1. rhombohedral Zr3NbTe8 [R-3m], Ta incorporated on the Nb sublattice (TaNb), site fraction 1/4: r2SCAN+D3(BJ) substitution energy 0.24 eV
2. trigonal ordered Cd0.625Zn0.375S0.875Se0.125 [P3m1], I incorporated on the S sublattice (IS) (site 5 of 7), site fraction 1/21: r2SCAN meta-GGA lattice parameter a 4.078 Å, lattice constant c 26.94 Å, average distance from the impurity site to the 4 nearest atoms 2.943 Å, relative change in volume per atom 3.039 %
3. PbTiO3 [C2/m]: r2SCAN meta-GGA lattice parameter a 10.13 Å, cell length b 3.821 Å, lattice constant c 7.306 Å, ρ 7.204 g cm⁻³, average distance from each atom to its closest neighbor 1.959 Å, lattice parameter β (conventional cell) 98.77 degrees; vs experimental value: PbTiO3 (P4mm): density 7.9 g/cm³ (single crystal)
4. tetragonal Sr2IrO4 [I4/mmm]: HISS magnetic moment 0.14 μB per atom; vs experimental value: Sr2IrO4 (I41/acd): saturation moment per atom 0.0071 μB (polycrystal, 5 K, weak ferromagnet, value at 70 kOe, magnetometry)
5. rhombohedral Cs2K2HgAs2 [R-3m], neutral As vacancy (VAs), 28-atom simulation cell: PBE0 (remark: doubtful: the k-mesh, or the interpolation on it, may be too coarse) theoretical largest gap near EF 1.138 eV, net spin magnetization integrated over the cell 1 μB, largest on-site spin moment 0.040 μB
6. orthorhombic In5Al2PAs6 [Imm2], Hf incorporated on the In sublattice (HfIn) (site 2 of 5), site fraction 1/10: B3LYP (remark: doubtful: a missing or small moment may come from starting with too little spin, or none) theoretical largest gap near EF 0.896 eV, net spin magnetization integrated over the cell 0.000 μB, largest on-site spin moment 0.000 μB
7. orthorhombic WPt3 [Pmmn], (100) surface, 4.5-Å-thick slab: MS-PBEl WF 5.35 eV
8. ordered MoS0.5Se0.5Te, atomically thin sheet: HSE06 hybrid DFT theoretical largest gap near EF 1.782 eV, theoretical occupied-unoccupied gap 1.782 eV
9. hexagonal VB2, Ni incorporated on the vanadium sublattice (Ni_V), site fraction 1/8: HSE03 average DOS within approximately ±0.4 eV of the Fermi level 0.297 states/eV per atom
10. monoclinic MoPt4Ni3 [C2/m], Co incorporated on the Ni sublattice (CoNi) (next to 4 Mo and 8 Pt), site fraction 1/12: r2SCAN meta-GGA substitution energy -0.08 eV
11. orthorhombic KPdH [Cmcm]: DFT-LDA (remark: doubtful: it includes the strain energy of another functional's geometry) enthalpy of formation -0.22 eV/atom
12. monoclinic K2CdAsH [P21/m]: HSE06 hybrid DFT lattice parameter a 7.367 Å, cell length b 4.551 Å, lattice constant c 8.110 Å
13. orthorhombic La2TiIr3Si4 [C222], Zn incorporated on the Si sublattice (ZnSi) (site 2 of 3), site fraction 1/12: vdW-DF2 substitution energy 0.45 eV
14. hexagonal Ti4C2SbP [P-6m2], (11-20) surface, 7.9-Å-thick slab: MVS theoretical energy band gap 0.00 eV
15. cubic YAg2Al [Fm-3m], (110) surface, 7.1-Å-thick slab: r2SCAN+rVV10 WF 3.82 eV
16. cubic MgZrNi2 [Fm-3m], (110) surface, 4.4-Å-thick slab: DFT-LDA average DOS within approximately ±0.2 eV of the Fermi level 0.968 states/eV per atom